Within r²SCAN, a film, in (110) orientation, of Al5IrFe4 (approximately 8 Å thick, with Zn on the outermost Al sites) (remark: doubtful) is found to have a work function of 4.62 eV.
D019 SnTi3 was studied in r2SCAN+SOC, where its energy of formation equals -0.33 eV per atom.
Nickel incorporated on the gold sublattice (Ni_Au) (4-fold site) in Au7InGe2 in I4/mmm, no. 139 (14.3% Ni doping) was studied in GGA-PBEsol, where its density of states within about 0.4 eV of the Fermi level equals 0.405 states/eV per atom.
Within PET-MAD-S 1.6 (machine-learned potential), zinc incorporated on the aluminum sublattice (Zn_Al) (site 5 of 5) in Al9Ni2 in P21/c, no. 14 (site fraction 1/36) is found to have a substitution energy of 0.18 eV.
A sheet of BiSbSeTe2 in Cm (2 layers) was studied in vdW-DF (remark: doubtful), where its ionization potential equals 4.97 eV.
Within vdW-DF3-opt2, a film, in (001) orientation, of Ga2Ni8Sb (thickness ≈ 11 Å, indices referred to the ordered cell, Pt substituted for the outermost Ni) is found to have a density of states within about 0.2 eV of the Fermi level of 0.831 states/eV per atom.
Within r²SCAN, Bi substituting for Sn in YZnSn in P63/mmc (1 in 12) is found to have a substitution energy of 0.46 eV.
Within r2SCAN+D3(BJ)-ATM, thallium incorporated on the indium sublattice (Tl_In) in InRu2Ta in P4/mmm, no. 123 (site fraction 1/8) (remark: doubtful: it includes the strain energy of another functional's geometry) is found to have a substitution energy of 1.34 eV.
Within optPBE-vdW, MnAlSi in I4mm is found to have an elastic constant C33 of 264.7 GPa, an elastic constant C44 of 173.7 GPa, a Poisson's ratio (Hill average) of 0.186, a longitudinal speed of sound in a polycrystal of 8.242 km/s, a transverse speed of sound in a polycrystal of 5.116 km/s and an elastic Debye temperature of 727.0 K.
Within MS1, a neutral vacant potassium site (Vac_K) in K2B2S7 in P-1, no. 2 (44 atoms per supercell) is found to have a calculated widest gap near the Fermi level of 3.153 eV and a calculated gap between filled and empty levels of 0.000 eV.
Within PBEsol+DMFT, RhNaS2 in P-3m1, no. 164 is found to have a largest lasting moment of a d shell in the paramagnet of 0.000 μB and a largest instantaneous moment of a d shell of 1.158 μB.
Neutral interstitial fluorine (F_i) in Mn2SrF6 in P-31m, no. 162 (27 atoms per supercell) was studied in HSE06, where its calculated widest gap near the Fermi level equals 4.198 eV, its net spin moment of the cell equals 29 μB and its largest spin moment on one atom equals 4.484 μB.